Simulation summary

* NaAlTiSe4 (I-4): DFT-PBEsol elastic constant C33 15.85 GPa, elastic constant C44 4.23 GPa, median energy of the optical transitions 3.805 eV, Poisson's ratio (Hill average) 0.372, longitudinal speed of sound in a polycrystal 2.475 km/s, transverse speed of sound in a polycrystal 1.118 km/s
* Mg2Y3Tl (P-3m1): WC elastic constant C33 117.7 GPa, elastic constant C44 24.37 GPa, Poisson's ratio (Hill average) 0.276, longitudinal speed of sound in a polycrystal 4.043 km/s, transverse speed of sound in a polycrystal 2.249 km/s, elastic Debye temperature 250.7 K
* SrCu (P63/mmc): DFT-r2SCAN elastic constant C33 38.58 GPa, elastic constant C44 6.83 GPa, Poisson's ratio (Hill average) 0.296, longitudinal speed of sound in a polycrystal 3.221 km/s, transverse speed of sound in a polycrystal 1.734 km/s, elastic Debye temperature 183.2 K
* W5Se6Te4 (P-3m1), in the unit cell of Pt5Se6Te4: r2SCAN+rVV10 elastic constant C33 128.4 GPa, elastic constant C44 63.10 GPa, Poisson's ratio (Hill average) 0.308
* Lu3O (P6322): DFT-r2SCAN elastic constant C33 146.3 GPa, elastic constant C44 51.08 GPa, Poisson's ratio (Hill average) 0.243, longitudinal speed of sound in a polycrystal 3.640 km/s, transverse speed of sound in a polycrystal 2.120 km/s, elastic Debye temperature 253.9 K
* alpha-cadmium indium selenide, in the unit cell of MgIn2Se4: DFT-PBEsol elastic constant C33 43.51 GPa, elastic constant C44 22.40 GPa, Poisson's ratio (Hill average) 0.297, longitudinal speed of sound in a polycrystal 3.206 km/s, transverse speed of sound in a polycrystal 1.723 km/s, elastic Debye temperature 189.0 K
* NaLiGe2Cl6 (R3): DFT-r2SCAN elastic constant C33 13.45 GPa, elastic constant C44 5.51 GPa, Poisson's ratio (Hill average) 0.275, longitudinal speed of sound in a polycrystal 2.555 km/s, transverse speed of sound in a polycrystal 1.424 km/s, elastic Debye temperature 156.7 K
* Cs2TiWN4 (I-4): DFT-HSE06 elastic constant C33 116.4 GPa, elastic constant C44 51.39 GPa, Poisson's ratio (Hill average) 0.290, longitudinal speed of sound in a polycrystal 4.810 km/s, transverse speed of sound in a polycrystal 2.617 km/s, elastic Debye temperature 319.2 K